DFT results

crystal & space group & system & functional & remark & result \\
\hline
monoclinic ZrO2 & P21/c & S on O's site, in its lowest form at each charge & HSEsol & not checked against measurements & acceptor ionization energy (0/1−) 5.13 eV; d(E$_T$ − E$_V$)/dp, 0/-1 level 27 meV/GPa; pressure derivative of the (0/-1) level depth below the conduction-band minimum -20 meV/GPa \\
reaction of Ru(CH$_2$CHCHCH$_2$)(CO)$_3$ gas with 11 O$_3$ gas to form solid ruthenium, 7 CO$_2$(g), 3 H$_2$(g) and 11 O$_2$(g) & - & - & RPBE//rev-vdW-DF2 & this method missed its lab check, putting depositions too far uphill & ΔE$_{rxn}$ (electronic) -38.90 eV; reaction free energy ΔG(T = 200 °C, p$_i$ = 1 bar for each gas) -44.78 eV; reaction free energy ΔG(T = 300 °C, p$_i$ = 1 bar for each gas) -45.95 eV; reaction free energy ΔG(T = 400 °C, p$_i$ = 1 bar for each gas) -47.09 eV \\
SiO$_2$(101) surface (α-cristobalite) bearing 4.9 OH/nm² as single silanols & - & reaction O-AlCl2* + NH3 → O-AlCl(NH2)* + HCl (co-reactant's ligand exchange; following O-H* + AlCl3 → O-AlCl2* + HCl; the grafted Al is bonded to one O and one OH of the surface), 1.63 nm² cell & HSE06-D3(BJ)//r²SCAN+rVV10 & not checked against measurements & ΔE$_{ads}$ before reaction (negative if bound) -0.92 eV; energy of the separated products relative to the separated reactants 0.75 eV \\
HfO$_2$/SiO$_2$/Si(001) & - & O atom (bonded to 2 Si at 1.63 to 1.64 Å with an angle of 158°; 2.6 Å from the defect's centre; 0.1 Å into the Si from the Si/SiO2 interface at the channel's upper face) at interstitial H (charge 0; spin moment 1 μB; 0.2 Å into the Si from the Si/SiO2 interface at the channel's upper face) in a stack & HSE06 ΔSCF & atoms' shifts narrowly missed their lab check; one small model of the interface; the mean of any spin-split line; includes this model's interface dipole & O 1s core-level shift relative to the mean binding energy inside the defect-free amorphous SiO$_2$ on the channel's upper face -0.85 eV \\
loss of one H atom from adsorbed Ti(C$_6$H$_6$)(NH$_3$) to the N/Ti-terminated TiN(100) surface, leaving Ti(C$_6$H$_6$)(NH$_2$)* and H* & - & - & RPBE//rev-vdW-DF2 & - & forward activation barrier from the adsorbed reactant 0.46 eV \\
MgF2(110) & - & ligand transfer F* + HCl → Cl* + HF, which hands Cl to a top Mg atom (originally bonded to 5 F), 1.58 nm² cell & ωB97M-V//r²SCAN+rVV10 & r2SCAN+rVV10 missed its lab check on barriers; no saddle was found; the ligand ends on another atom & ΔE‡ relative to the adsorbed state 1.09 eV \\
the reaction Mo(NH2)F3* + H* → Mo(NH2)F2* + HF* on Mo/N-terminated β-Mo2N(001) & - & - & harmonic transition-state theory on rev-vdW-DF2 & this method missed its lab check on barriers & log10 of the forward rate constant in site⁻¹ s⁻¹ at 200 °C and unit coverages -8.7; log10 of the forward rate constant in site⁻¹ s⁻¹ at 300 °C and unit coverages -4.7; log10 of the forward rate constant in site⁻¹ s⁻¹ at 400 °C and unit coverages -2.0; 300 °C reverse rate constant per site at unit coverages, log10(k/s⁻¹) 10.3 \\
I41/amd TiO$_2$ (anatase) as a freestanding (101) slab 6 cation layers thick & - & 2×1 cell, bare & r²SCAN+rVV10 & not checked against measurements & effective CN in cation plane 1, numbered from the surface inward and averaged over both faces 5.1; effective CN in cation plane 2, numbered from the surface inward and averaged over both faces 5.9; effective CN in cation plane 3, numbered from the surface inward and averaged over both faces 5.9 \\
the gas-phase reaction W(C6H6)2 → W(cyclo[CCHCHCHCHCH])(C6H6) + H & - & - & ωB97M-V//PBE0-D3(BJ) & not checked against measurements & ΔH_298K of reaction 400.3 kJ/mol \\
alpha-Al$_2$O$_3$ & - & Fe at an interstitial site, charge -1, spin 1/2, about C1 symmetry, nucleus: O with 3 Al at 1.82 to 1.89 Å and 1 Fe at 1.86 Å, 1.86 Å from the atom with the most spin & DD-PBE0 on HSE06 geometries & this charge is never the stable one & ¹⁷O isotropic hyperfine coupling constant 42.6 MHz; A$_{dip}$(¹⁷O) (A∥ = A$_{iso}$ + 2A_dip) 9.02 MHz; oxygen-17 quadrupole coupling constant (QCC) 2.62 MHz; Voronoi spin population of the atom -0.028 electrons \\
(111) interface with fcc Rh below and fcc Ir above & - & listed from the bottom up, strained by up to 0.6%, close-packed rows parallel & PBEsol + Landauer transport & the same calculation in r2SCAN missed its lab check; an idealized interface & specific resistance (resistance × area) 0.0583 fΩ m²; average reflection probability R for electrons incident from the lower Rh side 15.9 %; average reflection probability R for electrons incident from the upper Ir side 5.41 %; Landauer conductance per unit area 1.830 ×10¹⁵ S/m² \\
fluorinated monoclinic ZrO2(-111), with 18.0 F per nm² & - & reaction ZrH3* + F* → Zr vacancy + ZrH3F(g) at a top Zr atom (originally bonded to already come out onto the surface, 6.4 Å from its site, and has 6 F), in a rebuilt form of the surface, 1.33 nm² cell & r²SCAN+rVV10 & not checked against measurements; includes a rearrangement of the surface; the surface has many rebuilt forms, and lower ones may exist; the surface is metastable, as it has a lower form & desorption energy (E$_{des}$) of the etch product 3.87 eV \\
H$_3$PO$_4$-mediated Si–N bond cleavage in the Si(OH)$_3$-NHSiF$_3$ cluster model of SiN_x in water & - & 3 further explicit waters, etchant at 1 mol/L, associative path & ωB97M-V/C-PCM//B3LYP-D4 & this method missed its lab check & ΔG(INT3, adduct) vs. separated reactants at 25 °C 63.5 kJ/mol; Gibbs energy of the fourth transition state relative to the separated reactants (Si-N breaks and 2 H transfers, 25 °C) 65.3 kJ/mol; G$_{rel}$ of the product complex (25 °C, reference: infinitely separated reactants) -13.7 kJ/mol \\
bare Ir(111) surface & - & C atom (bonded to H and C, and to 2 Ir of the surface; one of 2 alike) of intact adsorbed C2H2, coverage 0.98 per nm² & r²SCAN on r²SCAN+rVV10 geometries & - & Bader atomic charge q(C) in the electronic ground state -0.20 e; Q$_{Bader}$ of C (final state, incl. core-hole charge) -1.10 e; adsorbate's uptake of Bader electrons in response to core ionisation (overstates the charge transfer) 1.03 \\
diamond cubic Si & - & substitutional Ni impurity, charge +1, spin 1/2, about C3v symmetry, nucleus: Ni with 4 Si at 2.28 to 2.29 Å, part of the defect and with the most spin & PBEsol on HSE06 geometries & transition-metal guests' couplings missed their lab check; sensitive to the k-mesh; much of the isotropic part may be the PAW potential's error; rough, as it's sensitive to the k-mesh; the orbital term is left out, and may be large & ⁶¹Ni isotropic hyperfine coupling constant a$_{iso}$ -0.64 MHz \\
the reaction Al(CH3)Cl2* → AlCl2* + CH3* on Mo(321) & - & - & r²SCAN+rVV10//rev-vdW-DF2 & the same calculation in rev-vdW-DF2 missed its lab check & forward activation barrier from the adsorbed reactant 0.40 eV; apparent activation energy relative to the gas-phase reactant -3.09 eV \\